First-principles data

Ag substituting for Ru in RuCoCu2 (P4/mmm) (1 in 9) was studied in DFT (PBEsol), where its density of states within about 0.4 eV of the Fermi level equals 1.131 states/eV per atom, its spin polarisation near the Fermi level equals -34.52 % and its largest spin moment on one atom equals 1.742 μB.